Computed values

According to r²SCAN+D4, P2O2F4 (Cm, monoclinic) has a formation energy of -2.42 eV per atom.
According to r²SCAN+rVV10, spinel CdIn2S4 has a density of 4.86 g/cm³ and a cohesive energy of 3.52 eV/atom. Measurements on it find a density of 5 g/cm³.
According to r²SCAN+rVV10, Ni6Ga2C (nickel gallium carbide) (Fm-3m, cubic) has a magnetic moment of 0.00 μB per atom.
According to HSE06, Cs2As2OF10 (P21/m, monoclinic) has a magnetic moment of 0.00 μB per atom.
At the r²SCAN+U+rVV10 level, Mn5ZrSi8O24 (C222, orthorhombic) (remark: the magnetic order is undecided) shows a largest atomic moment of 4.34 μB, a magnetisation of 0.00 T and a lead of parallel spins over the best other order of -1 meV per magnetic atom.
At the r2SCAN level, BaCu2Fe2S5 (barium copper iron sulfide) (Imma, orthorhombic) shows a magnetic moment of 0.00 μB per atom.
At the r²SCAN+U, with Sm³⁺ and U = 9 eV level, SmBiO (P4/nmm) (U: 9, valence: 3) shows a position of the highest filled 4f level by r2SCAN+U of -9.2 eV and a position of the lowest empty 4f level by r2SCAN+U of 0.9 eV.
At the r²SCAN+U+rVV10 level, CoCrO2(OH)2 (Pmc21) shows a volume of 8.3 Å³ per atom.
According to r2SCAN, La2Zr2As2O3 (I4/mmm) has a density of 6.24 g/cm³, an energy above competing phases of 115 meV/atom, a cohesive energy of 6.34 eV/atom and a states at Fermi level of 0.27 per eV per atom.
At the r2SCAN level, sulvanite-type Cu3TaS4 (P-43m, cubic) shows an electronic permittivity by r2SCAN of 5.74.
According to r²SCAN+rVV10, CsBaAsP6 (P1, triclinic) has a magnetic moment of 0.00 μB per atom.
At the r2SCAN level, Sm2(O2)3 (R-3c, rhombohedral) shows a formation energy of -2.23 eV per atom.
At the r²SCAN+rVV10 level, LiMnSe2 (lithium manganese selenide) (P3m1, trigonal) shows a formation energy of -0.82 eV per atom.
At the r2SCAN level, LiS·H2O (C2/m, monoclinic) shows a volume of 14.9 Å³ per atom.
According to r²SCAN+rVV10, LiGaS2 (P3121) has a formation energy of -1.10 eV per atom.
According to PBE, CsCaPS4 (P21) has a volume of 28.8 Å³ per atom.